{"compound": "ordered Hf0.5Zr0.5O2", "space_group": "Pc", "system": "Sb incorporated on the Hf sublattice (Sb_Hf), polar orthorhombic phase, Hf and Zr in alternate (001) planes, charge -2, spin 1/2, about C1 symmetry, nucleus: Zr with 7 O at 2.08 to 2.29 Å, 3.33 Å from the atom with the most spin", "method": "r²SCAN on HSE06 geometries", "remark": "hardly checked against measurements for such a metal; this charge is never the stable one; a lower, rearranged state exists; the orbital term is left out, and may be large; the isotropic part lacks core polarization; in a test radical the isotropic part was over 25% off the all-electron value", "⁹¹Zr anisotropic hyperfine coupling constant b (A∥ = a + 2b) [MHz]": -8.03}
{"compound": "monoclinic ZrO2", "system": "missing O atom (V_O), charge +1, spin 1/2, on the O site with 3 Zr at a mean 2.09 Å, about C1 symmetry, nucleus: Zr with 6 O at 2.04 to 2.26 Å, 3.47 Å from the atom with the most spin", "method": "PBEsol on HSE06 geometries", "remark": "hardly checked against measurements for such a metal; the orbital term is left out, and may be large; the isotropic part lacks core polarization", "⁹¹Zr anisotropic hyperfine coupling constant b (A∥ = a + 2b) [MHz]": -10.5}